Calculated properties

| formula | space group | theory | remark | result |
|---|---|---|---|---|
| Fe₂MnCsBr₈ | No. 8 | r²SCAN+U+rVV10 | - | net magnetization 0.33 μB per atom |
| MgBiF₅ | No. 71 | DFT (r2SCAN) | - | conduction-band density-of-states effective mass 2.4 m₀; effective density of states at the conduction band edge at 300 K 9.2e+19 per cm³; gap to the next-higher conduction band 2.95 eV; mh* 2.9 m₀; valence band DOS mass 9.3 m₀; effective density of states in the valence band at 300 K 7.1e+20 per cm³ |
| Hf4Ru3Pd | Pmmm | DFT (r2SCAN) | - | N(EF) 0.63 per eV per atom |
| Pd6BiSe2 | I4mm | DFT (r2SCAN) | - | shortest Pd–Se bond length 2.41 angstrom; shortest Pd–Bi bond length 2.89 angstrom |
| Zn₅MgY₆ | No. 71 | DFT (r2SCAN) | - | cell volume per atom 23.3 Å³/atom |
| Ni₃CaAs₂ | No. 12 | DFT (r2SCAN) | - | interband ε2 at 3 eV 8.5; interband ε2 at 5 eV 6.5 |
| SrCa2MgPd | P4/mmm | DFT (r2SCAN) | metallic, and in good metals electrons carry most of the heat | B/G ratio 1.90; vl 4.10 km/s; S-wave velocity VS 2.28 km/s; vm 2.54 km/s; Debye temperature TD 234 K; minimal lattice thermal conductivity (k_min) 0.46 W/m-K |
| GaVIr₂ | No. 123 | DFT (r2SCAN) | - | Ga quadrupolar coupling constant CQ (absolute value) 11.9 MHz; Ga NQR frequency ν_NQR (highest line) 5.96 MHz |
| Lu3Ir3Ga8 | Immm | DFT (r2SCAN) | - | resistivity–mean free path product along the worst axis 34.3 ×10⁻¹⁶ Ω m² |
| NZP-type KZr₂P₃O₁₂ | - | r²SCAN with spin–orbit coupling | - | energy separation of the spin-split valence bands 0.00 meV; spin-splitting coefficient αVB 0.00 eV Å; spin-orbit-induced spin splitting in the conduction band 0.00 meV; spin-splitting parameter α of the conduction band 0.00 eV Å |
| CaFrH₃ | No. 221 | DFT (r2SCAN) | - | H 1s orbital occupancy per atom 1.6; mean energy of the filled hydrogen 1s states measured from the valence band edge -0.69 eV |
| Li₃MnFe₂B₃O₉ | No. 1 | r²SCAN+U | - | maximum spin moment within an atomic sphere 4.11 μ_B |
| CrV₆Ge | No. 38 | DFT (r2SCAN) | - | lightness (L*) 79; CIELAB a* 2; b* 2; C* value in CIELAB color space 3 |
| ScY₂As₃ | No. 164 | DFT (r2SCAN) | - | Re(ε) at 633 nm 8.5; Im(ε) at 633 nm 11 |
| Sc5NiAl4 | P4/mmm | DFT (r2SCAN) | metallic, and in good metals electrons carry most of the heat | B/G ratio 2.03; vl 6.40 km/s; S-wave velocity VS 3.49 km/s; vm 3.89 km/s; Debye temperature TD 438 K; minimal lattice thermal conductivity (k_min) 1.1 W/m-K |
| Nb₃Ti | No. 225 | DFT (r2SCAN) | - | Ti local moment 0.69 μ_B |